DFT results

| Compound | Space group | Method | Remark | Bulk over shear modulus | Longitudinal sound speed [km/s] | Transverse sound speed [km/s] | Mean sound speed [km/s] | Debye temperature [K] | Minimum lattice thermal conductivity [W/(m K)] |
|---|---|---|---|---|---|---|---|---|---|
| Ga3Co4Mn | R-3m | DFT-r2SCAN | metallic, and in good metals electrons carry most of the heat | 2.13 | 5.56 | 2.98 | 3.33 | 437 | 1.2 |
| Pt2RuSc4 | R-3m | DFT-r2SCAN | metallic, and in good metals electrons carry most of the heat | 2.34 | 4.80 | 2.51 | 2.80 | 312 | 0.76 |
| C7H10Al3FNO12P3 | P-1 | r²SCAN+rVV10 | - | 2.29 | 6.23 | 3.27 | 3.66 | 499 | 1.5 |
| Pb2NdAl3O8 | Pn-3m | DFT-r2SCAN | - | 2.16 | 5.43 | 2.91 | 3.25 | 387 | 1.0 |
| Cu2Au6Al | Fmmm | DFT-r2SCAN | metallic, and in good metals electrons carry most of the heat | 6.04 | 3.41 | 1.26 | 1.43 | 169 | 0.52 |
| Y2Zn17 | P63/mmc | DFT-r2SCAN | metallic, and in good metals electrons carry most of the heat | 1.53 | 4.94 | 2.92 | 3.23 | 386 | 0.97 |
| PdRuLa2 | Amm2 | DFT-r2SCAN | metallic, and in good metals electrons carry most of the heat | 3.74 | 3.33 | 1.48 | 1.67 | 172 | 0.42 |
| W2V3 | C2/m | DFT-r2SCAN | metallic, and in good metals electrons carry most of the heat | 4.05 | 5.15 | 2.22 | 2.51 | 308 | 0.91 |
| CdCu2SiSe3S | Cm | DFT-r2SCAN | - | 2.59 | 4.54 | 2.29 | 2.57 | 275 | 0.66 |
| Zr2RuPdSb2 | I-42d | DFT-r2SCAN | - | 2.20 | 5.21 | 2.77 | 3.10 | 333 | 0.78 |
| AlHfRh2 | I4/mmm | DFT-r2SCAN | metallic, and in good metals electrons carry most of the heat | 2.41 | 5.35 | 2.76 | 3.09 | 371 | 0.98 |
| Nb2FeRuAs2 | Pm | DFT-r2SCAN | - | 2.30 | 6.12 | 3.21 | 3.59 | 422 | 1.1 |
| In2IrLa5 | Pbam | DFT-r2SCAN | metallic, and in good metals electrons carry most of the heat | 2.80 | 3.03 | 1.49 | 1.68 | 156 | 0.33 |
| VTiNiS4 | Cm | DFT-r2SCAN | - | 1.50 | 6.09 | 3.62 | 4.01 | 470 | 1.2 |
| LiLa2FeO6 | R-3 | r²SCAN+U | - | 1.96 | 5.79 | 3.19 | 3.55 | 472 | 1.3 |
| SrAg2Se2 | I4/mmm | DFT-r2SCAN | - | 3.12 | 3.53 | 1.67 | 1.88 | 195 | 0.46 |
| Al2Zr5Sc | Pbam | DFT-r2SCAN | metallic, and in good metals electrons carry most of the heat | 1.80 | 5.48 | 3.10 | 3.44 | 372 | 0.85 |
| cesium hexabromotungstate(IV) (Cs2WBr6) | Fm-3m | r²SCAN+U+rVV10 | - | 2.22 | 2.22 | 1.18 | 1.31 | 121 | 0.24 |
| Ga2Co4Y2Ca | C2/m | DFT-r2SCAN | metallic, and in good metals electrons carry most of the heat | 2.33 | 4.76 | 2.49 | 2.78 | 313 | 0.77 |
| LaMo2O7F | P2/c | DFT-r2SCAN | - | 2.57 | 4.78 | 2.42 | 2.71 | 317 | 0.83 |
| BiLa4SbTe2 | P2/m | r²SCAN+rVV10 | metallic, and in good metals electrons carry most of the heat | 1.87 | 3.80 | 2.13 | 2.37 | 216 | 0.42 |
| Mg8Ag2In | Imm2 | DFT-r2SCAN | metallic, and in good metals electrons carry most of the heat | 2.25 | 4.55 | 2.40 | 2.68 | 289 | 0.68 |
| V3Ta2B6 | Cmmm | DFT-r2SCAN | metallic, and in good metals electrons carry most of the heat | 1.26 | 8.08 | 5.01 | 5.53 | 776 | 2.2 |
| SnSiF6 | C2/c | DFT-r2SCAN | - | 1.35 | 3.60 | 2.20 | 2.43 | 309 | 0.82 |